DFT results

At the HSE06 level, Mg₅Si (No. 189) shows an enthalpy of formation of 0.1 eV atom⁻¹.

At the r²SCAN level, V₂TiWC₄ (No. 25) shows a mass density of 7.993 g/cm^3, an average nearest-neighbour interatomic distance of 2.135 Å, a unit-cell edge length a of 2.722 Å, a b-axis lattice constant of 2.886 Å, a c of 10.09 Å and a mean distance d_avg of the 6 nearest atoms from the V site of 2.131 Å.